Task: estimate the DFT-PBE result for the (010) surface of GeZrO4 [P21/m] (3.7 Å film).
Answer: electron affinity 3.85 eV

Task: estimate the DFT (LDA) result for a (001) film of SnO2 (~8 Å thick, outermost Sn replaced by Hf).
Answer: electron affinity 3.79 eV

Q: What does PBE+D3 give for ordered Ga0.5Al0.5Sb (11-20) [R3m, rhombohedral] (4.3 Å thin film)?
A: The electron affinity is 3.76 eV.

Task: estimate the DFT-r2SCAN result for ZrO2 (100) [Pca21, orthorhombic] (5.3 Å thin film) (remark: doubtful: the cells may differ in a second way, such as a distortion that only some of them made, so their differences needn't come from the stated change).
Answer: electron affinity 3.43 eV
In experiments on ZrO2 (phase not stated), the electron affinity is 2.5 eV.

Q: What does DFT-PBE give for beta-Mg2P2O7 (110) [C2/m, monoclinic] (5.0 Å thin film)?
A: The electron affinity is 2.72 eV.

Q: What does DFT-PBE give for the (010) surface of Na2SeO4 [Fddd] (7.8 Å film)?
A: The electron affinity is 3.70 eV.

Task: estimate the DFT-PBE result for the (0001) surface of Rh2O3 [R-3c] (7.0 Å film).
Answer: electron affinity 4.57 eV

Task: estimate the vdW-DF2 result for a sheet of beta-GaS [P63/mmc] (3 layers).
Answer: electron affinity 5.05 eV